Calculated properties

Within r2SCAN, TiVMoAl (space group F-43m) is found to have a reflection dip wavelength λ_dip of 560 nm and a dip reflectance of 51 %. Within r2SCAN, Sc6Ir5Ga (space group #71) is found to have a reflection dip wavelength λ_dip of 430 nm and a dip reflectance of 31 %. YAsSe (space group #62) was studied in r2SCAN, where its reflection dip wavelength λ_dip equals 430 nm and its dip reflectance equals 33 %. Within r2SCAN, ScTiCo4 (space group #216) is found to have a reflection dip wavelength λ_dip of 470 nm and a dip reflectance of 56 %. Within r2SCAN, Ba2Pt4AgSb3 (space group #115) is found to have a reflection dip wavelength λ_dip of 420 nm and a dip reflectance of 33 %. Zr5Si2Sb2 (space group #64) was studied in r2SCAN, where its reflection dip wavelength λ_dip equals 440 nm and its dip reflectance equals 40 %. Ru3Zn (space group #187) was studied in r2SCAN, where its reflection dip wavelength λ_dip equals 460 nm and its dip reflectance equals 65 %. Sc2SbSe (space group #62) was studied in r2SCAN, where its reflection dip wavelength λ_dip equals 700 nm and its dip reflectance equals 31 %. Mg3Sb (space group #221) was studied in r2SCAN, where its reflection dip wavelength λ_dip equals 560 nm and its dip reflectance equals 44 %. Within r2SCAN, NbFe4Zn (space group F-43m) is found to have a reflection dip wavelength λ_dip of 440 nm and a dip reflectance of 52 %. Within r2SCAN, YZr2Zn3 (space group #123) is found to have a reflection dip wavelength λ_dip of 410 nm and a dip reflectance of 46 %. TaNbCSe2 (space group #156) was studied in r²SCAN+rVV10, where its reflection dip wavelength λ_dip equals 510 nm and its dip reflectance equals 33 %. Within r2SCAN, Sc2MoNi9 (space group #123) is found to have a reflection dip wavelength λ_dip of 690 nm and a dip reflectance of 60 %. SrIrSn2Ge (space group I4mm) was studied in r2SCAN, where its reflection dip wavelength λ_dip equals 500 nm and its dip reflectance equals 49 %. Within r2SCAN, EuMg2Si2 (space group #139) is found to have a reflection dip wavelength λ_dip of 400 nm and a dip reflectance of 43 %. Within r²SCAN+rVV10, LaY2Te3 (space group #164) is found to have a reflection dip wavelength λ_dip of 470 nm and a dip reflectance of 9 %.